LiRhTaTl (F-43m, cubic) / RPA@r2SCAN (remark: doubtful: it includes the strain energy of another functional's geometry) / ΔE_f -0.16 eV/atom
Se₈SiV₄ (F-43m, cubic) / DFT-PBEsol / average volume per atom 19.1 Å³ per atom